At the PBEsol ΔSCF on r2SCAN geometries level, a Ta atom (bonded to 5 N at 2.06 to 2.38 Å; 2.1 Å from the defect's centre; in the electrode's outer plane) at an O vacancy (1.9 Å into the monoclinic HfO2(001) from the electrode's outer plane) in a stack of monoclinic HfO2(001) between TaN(001) electrodes (remark: atoms' shifts narrowly missed their lab check; one small model of the interface; the stack has a lower, rebuilt form; atoms move off their sites) shows a Ta 4f BE shift vs. the same atom without the defect of -0.33 eV, a Ta 4f initial-state shift referenced to the same atom without the defect of -0.36 eV and a Ta 4f chemical shift due to final-state effects, relative to the same atom in the defect-free system of 0.03 eV.
According to HSE06 ΔSCF on r2SCAN geometries, a defect pair of tantalum replacing hafnium and a zirconium vacancy in HfZrO4 (hafnium zirconate) (space group Pc) (polar orthorhombic phase, Hf and Zr in alternate (001) planes, charge -1, atom: Ta with 7 O at 1.90 to 2.29 Å, part of the defect) (remark: such values missed their lab check, which had only other elements; the frozen core may make Ta's shifts 10 to 20% too large) has a Ta 4f core-level binding energy shift relative to substitutional Ta on the Hf site in charge state +1 of -0.71 eV.